Calculated properties

Task: estimate the r²SCAN+rVV10 result for Be+Sn co-substituted rocksalt AlN (cation-site fractions: 16.7% Be, 16.7% Sn) (stress-free, Al$_{32}$Be$_8$Sn$_8$N$_{48}$ SQS supercell, one configuration).
Answer: volume per cation site 17.76 Å³

Q: What does r²SCAN+rVV10 give for a shorted capacitor of wurtzite AlN (0001) between Pt(111) electrodes (8 cation planes thick, fcc Pt strained to fit the film, abrupt single-domain model, with 1/3 N removed and 1/3 O added for each outermost cation at its top interface, polarized toward the top interface) (remark: not checked against measurements; an electrode reconstructed)?
A: The electric field in the film perpendicular to the interfaces (positive in the polarisation direction) is -4.6 MV/cm.

Task: estimate the PBEsol on HSE06 geometries result for F on C's site next to Sc on Si's site in 4H-SiC in P63mc (4H polytype, charge +1, spin 1/2, on the hexagonal site of C and the quasi-cubic site of Si, about Cs symmetry, nucleus: F with 2 Si at 1.88 to 1.89 Å and 1 Sc at 2.12 Å, part of the defect, 2.66 Å from the atom with the most spin).
Answer: local spin population from Voronoi analysis 0.102 electrons

Q: What does DFT-r2SCAN give for ZnTe in F-43m (in shear on (111) along [1-10], other stresses relaxed)?
A: The bond distance r_Zn–Te (bond with the largest elongation, shear strain 17.5%) is 2.679 Å, the bond distance r_Zn–Te (bond with the largest elongation, shear strain 21%) is 2.692 Å, the bond distance r_Zn–Te (bond with the largest elongation, shear strain 24.5%) is 2.707 Å, the bond distance r_Zn–Te (bond with the largest elongation, shear strain 28%) is 2.723 Å, the bond distance r_Zn–Te (bond with the largest elongation, shear strain 31.5%) is 2.741 Å and the bond distance r_Zn–Te (bond with the largest elongation, shear strain 35%) is 2.761 Å.

Q: What does B2GP-PLYP-D3(BJ)//ωB97X-D3(BJ) give for the gas-phase dissociative ionization e⁻ + MnCp(CO)(NCMe) → MnCp(NCMe) + CO⁺ + 2 e⁻ (NCMe: acetonitrile) (remark: not checked against measurements; a ground state's spin is unsure; spin-contaminated)?
A: The 0 K thermochemical threshold energy is 14.25 eV.

Q: What does PW6B95-D3(BJ)//ωB97X-D3(BJ) give for the reactant complex of the gas-phase oxidative addition Mo(CO)5 + H2S → MoH(SH)(CO)5 (singlet) (remark: not checked against measurements)?
A: The ΔH_298 with respect to the isolated reactants is -95.0 kJ/mol.

Q: What does DD-RSH-CAM give for I$_{S}$ in ordered GeSe$_{0.25}$S$_{0.75}$ in P$\bar{1}$ (alloy with ordered site occupancy, 2i crystallographic site with 3 adjacent germanium atoms, 2.43 Å away on average) (remark: a less sure level; may be too deep; this method missed its lab check)?
A: The transition level ε(0/+1) measured from the VBM is 1.34 eV and the donor ionization energy (0/+1) is 0.23 eV.

In experiments on Ti (hcp, P63/mmc), the work function is 4.33 eV.
Task: estimate the LDA on rescaled PBEsol geometries result for Ti(11$\bar{2}$7) in P6$_3$/mmc (stepped surface with (0001) terraces, unreconstructed) (remark: not checked against measurements).
Answer: vacuum work function 3.80 eV

Task: estimate the PBEsol on r²SCAN geometries result for Ir migration by the vacancy mechanism in RuAl in Pm-3m (on Ru's site, paired with a vacancy of Ru, rich limits set by the pure elements or spontaneous vacancies, ignoring other compounds) (remark: the same calculation in r2SCAN missed its lab check; diffusion in real samples may be far faster).
Answer: diffusion activation energy at the equilibrium vacancy concentration under Ru-rich conditions 4.45 eV and diffusion activation energy at the equilibrium vacancy concentration under Al-rich conditions 3.20 eV

Task: estimate the r²SCAN ΔSCF on HSE06 geometries result for an O atom (bonded to 3 Al at 1.76 to 2.08 Å; 4.8 Å from the defect's centre; 3.5 Å into the amorphous Al2O3 from the other interface) at an O vacancy (charge 0; 5.4 Å into the amorphous Al2O3 from the interface) in a stack of amorphous-Al$_2$O$_3$/β-Ga$_2$O$_3$($\bar{2}$01) stack (remark: atoms' shifts narrowly missed their lab check; one small model of the interface; the glass has partly ordered).
Answer: O 1s chemical shift relative to the same atom in the absence of the defect -0.07 eV

Task: estimate the r²SCAN+rVV10 + transition-state theory with a kT/h prefactor result for an As dangling bond with one As, one Ga and one In back-bond near the Al$_2$O$_3$/As-terminated In$_{0.5}$Ga$_{0.5}$As(001) interface (1.4 Å into the In0.5Ga0.5As from interface 2, the lower As-terminated (001) face of In0.5Ga0.5As against Al2O3, total charge 0, reaction: As-H + H′2 → As-H′ + HH′) (remark: one path at one site in one model; an end point may not be fully relaxed; more than one step, with one saddle converged; not checked against measurements).
Answer: log10 of the ZPE-corrected reverse rate constant in s⁻¹ at 125 °C 4.5 and log10 of the ZPE-corrected reverse rate constant in s⁻¹ at 400 °C 8.2

Q: What does r²SCAN-D4/SMD//B3LYP-D4 give for the aqueous cleavage of the Sc-O bond of Sc(OH)F(H2O)-OSc(OH)2(H2O) (a cluster model of Sc2O3) by H2O2 (keeping its O-O bond) (3 further explicit waters, etchant at 1 mol/L, a path on which the metal first binds the new group) (remark: this method missed its lab check; the change with temperature is unreliable; the metal has fewer neighbors than in many solids, so may react far more easily than its film; the metal may hold too few waters; ωB97M-V's barriers on metals are below measured ones; forms with a further bridge, which can be much lower, were left out)?
A: The log₁₀(k$_{TST}$/s⁻¹) per bond (80 °C, [etchant] = 1 M) is 6.8.